DFT results

Formula	Space group	Functional	Shear modulus [GPa]	Young's modulus E [GPa]
BaIn2Te4	Cccm	r2SCAN+rVV10	14	36
Cu2BaO2	I4_1/amd	r2SCAN	23	62
W3Ta3Ge2	R32	r2SCAN	129	328
NaSbTeO6	P312	r2SCAN	35.8	91.2
PrFeO3	Pnma	r2SCAN+U	85	220
PdScAs	P-62m	r2SCAN	55.5	146
AcCl3	P63/m	r2SCAN+rVV10	17	43
PtVB	Cmcm	r2SCAN	96	257
Pb4AuK3	Pmmn	r2SCAN+rVV10	8	20
GaBeGd	P6_3/mmc	r2SCAN	56	136
InAuTm	P-62m	PBE	40	104
LaCu2In	Fm-3m	r2SCAN	24	65
Rh6ZrSi4	P-6m2	r2SCAN	96	254
Be2Zr7Te2	Imm2	r2SCAN	54	138
Ho5O5Br3Cl2	C2/m	r2SCAN+rVV10	22	56
CoFe2V	Fm-3m	r2SCAN	102	253
Au3K3As2	R-3m	r2SCAN+rVV10	12	31
NbS	P-6m2	r2SCAN	106	267
Ru4Nb2HoGe2	P4/mmm	PBE	63	168
LiPd2Cd	Fm-3m	r2SCAN	30	83
ordered Cs0.5Rb0.5F	Fd-3m	r2SCAN	12	32
CaTm2O4	Fd-3m	r2SCAN+rVV10	51	136
Heusler InZrPd2	-	r2SCAN	36	99
NiWN2	P63/mmc	r2SCAN	160.4	408